Computed values

| crystal | system | method | remark | work function of the unfunctionalized surface [eV] |
|---|---|---|---|---|
| clean iridium (111) surface | ordered monolayer of the thiol C6H5F9S (R-SH → RS* + ½ H2, R = 1H,1H,2H,2H-perfluorohexyl), 3.14 molecules per nm², 2 per cell | rev-vdW-DF2 | not checked against measurements | 5.79 |